We ran optB88-vdW on the (110) surface of Nb2SiC [P4/mmm] (4.8 Å film) and found that its calculated energy gap is 0.00 eV.